| crystal | system | functional | remark | result |
|---|---|---|---|---|
| amorphous HfO2 surface bearing 6.7 OH groups per nm² | reaction O-[C4H12NSi]* + HfCl4 → O-HfCl3* + [C4H12NSi]Cl at a full inhibitor layer of bis(dimethylamino)dimethylsilane (bound by SiMe2(NMe2)2 + H* → SiC4H12N* + C2H7N; 1.7 per nm²), less one molecule per cell,, cell footprint 1.19 nm², gas pressure set to 10 Pa | transition-state theory on rev-vdW-DF2//r²SCAN+rVV10 | not checked against measurements; from a constrained structure, not a true saddle; one patch of a glass that a learned potential made; other bonds change too; with estimated vibrations | log10 of the site-normalized net reaction rate in s⁻¹ at 150 °C, with competing channels neglected -7.0; log10 of the site-normalized net reaction rate in s⁻¹ at 250 °C, with competing channels neglected -3.2; log10 of the site-normalized net reaction rate in s⁻¹ at 350 °C, with competing channels neglected -0.7 |
| bare Ru(0001) surface | reaction BuSH → SBu* + H* (by S-H scission; BuSH = butanethiol), cell footprint 1.01 nm², gas pressure set to 10 Pa | transition-state theory on r²SCAN+rVV10 | this method missed its lab check on sticking probabilities | log10 of the site-normalized net reaction rate in s⁻¹ at 150 °C, with competing channels neglected 4.4; log10 of the site-normalized net reaction rate in s⁻¹ at 250 °C, with competing channels neglected 4.4; log10 of the site-normalized net reaction rate in s⁻¹ at 350 °C, with competing channels neglected 4.3; log10 of the site-normalized net reaction rate in s⁻¹ at 450 °C, with competing channels neglected 4.3 |
| amorphous SiO2 surface bearing 4.1 OH groups per nm² | reaction Ru(dmbd)(CO)3 → Ru(dmbd)(CO)2* + CO (Ru(dmbd)(CO)3 = tricarbonyl(2,3-dimethylbutadiene)ruthenium) at a full inhibitor layer of trimethoxy(propyl)silane (bound by Si(nPr)(OMe)3 + H* → SiC5H13O2* + CH4O; 2.8 per nm²), less one molecule per cell,, cell footprint 1.45 nm², gas pressure set to 10 Pa | transition-state theory on r²SCAN+rVV10 | not checked against measurements; a spectator ligand has slipped on or left its metal; from a constrained structure, not a true saddle; one patch of a glass that a learned potential made; the products lie above the transition state; the separated products may be too high; the slab has a lower form; with estimated vibrations | log10 of the site-normalized net reaction rate in s⁻¹ at 150 °C, with competing channels neglected -23.7; log10 of the site-normalized net reaction rate in s⁻¹ at 250 °C, with competing channels neglected -19.4; log10 of the site-normalized net reaction rate in s⁻¹ at 350 °C, with competing channels neglected -16.4 |
| amorphous Al2O3 with 7.2 OH per nm² | reaction O-H* + MoO2Cl2 → O-MoO2Cl* + HCl at a full inhibitor layer of 1,3-diisopropylimidazol-2-ylidene (bound by IiPr → IiPr*; 0.9 per nm²), 1.11 nm² cell, gas at 10 Pa | transition-state theory on rev-vdW-DF2//r²SCAN+rVV10 | not checked against measurements; one patch of a glass that a learned potential made; the slab has a lower form; with estimated vibrations | log10 of the site-normalized net reaction rate in s⁻¹ at 250 °C, with competing channels neglected 4.2; log10 of the site-normalized net reaction rate in s⁻¹ at 400 °C, with competing channels neglected 4.2; log10 of the site-normalized net reaction rate in s⁻¹ at 550 °C, with competing channels neglected 4.1 |
| amorphous Si3N4 with 4.3 NH2 and 4.3 NH per nm² | reaction Ru(chd)(CO)3 → RuC9H8O3(NH2)* (in which the surface's Si-N bond parts, with what it took from the surface in brackets; Ru(chd)(CO)3 = tricarbonyl(1,3-cyclohexadiene)ruthenium) at a full inhibitor layer of acetylacetone (enol) (bound by Hacac + NH2* → C5H7O2* + NH3; 3.4 per nm²), 1.16 nm² cell, gas at 10 Pa | transition-state theory on r²SCAN+rVV10 | not checked against measurements; from a constrained structure, not a true saddle; its edge-sharing tetrahedra may be unusually reactive; one patch of a glass that a learned potential made; the final products' energy is unknown; the slab has a lower form; with estimated vibrations | log10 of the site-normalized net reaction rate in s⁻¹ at 150 °C, with competing channels neglected -49.9; log10 of the site-normalized net reaction rate in s⁻¹ at 250 °C, with competing channels neglected -40.9; log10 of the site-normalized net reaction rate in s⁻¹ at 350 °C, with competing channels neglected -34.8 |
| bare W(110) surface | reaction Ta(NtBu)(NMe2)3 → C10H26N4Ta* + H* (by C-H scission; Ta(NtBu)(NMe2)3 = (tert-butylimido)tris(dimethylamido)tantalum), cell footprint 1.13 nm², gas pressure set to 10 Pa | transition-state theory on r²SCAN+rVV10 | this method missed its lab check on sticking probabilities; with estimated vibrations | log10 of the site-normalized net reaction rate in s⁻¹ at 150 °C, with competing channels neglected 4.1; log10 of the site-normalized net reaction rate in s⁻¹ at 250 °C, with competing channels neglected 4.1; log10 of the site-normalized net reaction rate in s⁻¹ at 350 °C, with competing channels neglected 4.0; log10 of the site-normalized net reaction rate in s⁻¹ at 450 °C, with competing channels neglected 4.0 |
| bare Cu(111) | reaction [C4H9S]* + HfCl4 → Cl* + [C4H9S]HfCl3 at a full inhibitor layer of butanethiol (bound by BuSH → C4H9S* + ½ H2; 6.1 per nm²), 1.48 nm² cell, gas at 10 Pa | transition-state theory on rev-vdW-DF2//r²SCAN+rVV10 | not checked against measurements; from a constrained structure, not a true saddle; the final products' energy is unknown; with estimated vibrations | log10 of the site-normalized net reaction rate in s⁻¹ at 150 °C, with competing channels neglected -43.1; log10 of the site-normalized net reaction rate in s⁻¹ at 250 °C, with competing channels neglected -34.8; log10 of the site-normalized net reaction rate in s⁻¹ at 350 °C, with competing channels neglected -29.2 |